First-principles data

formula  space group  system  theory  remark  magnetic moment [μB per atom]
(0001)-oriented MnCo3 surface  No. 166  3.9 Å thick film  PBEsol  doubtful: the cells may be in different spin or electronic states, so their differences needn't come from the stated change  2.14
CoCu2Al  No. 12  -  BEEF-vdW  -  0.16
MnFe2PtNi2  P4mm  (110) surface, 5.6 Å film  N12  not the ground state  1.81
(11-20)-oriented ZnMoF6 surface  No. 148  7.8 Å thick film  r2SCAN  -  0.25
awaruite (Ni3Fe)  -  (311)-oriented surface, 5.3 Å thick film  PBEsol  -  1.25
half-Heusler HoAuPb  -  -  HSE12s  -  1.11
EuHgPb  No. 186  -  PBEsol  -  2.34
(0001)-oriented Fe6ZrGe4 surface  No. 166  19.7 Å thick film  SOGGA  not the ground state  1.26
iron monostannide  -  film with its surfaces parallel to the (10-11) planes, about 8 Å thick, with lead in place of the outermost tin  PBEsol  -  1.05
YFe4Ge2  -  film with its surfaces parallel to the (100) planes, about 7 Å thick, with lead in place of the outermost germanium  BEEF-vdW  -  0.85
(11-20)-oriented PdCo2NiGe2 surface  No. 156  8.0 Å thick film  EV93  -  0.38
(100)-oriented iron platinum surface  No. 12  4.3 Å thick film  PBEsol+SOC  -  1.68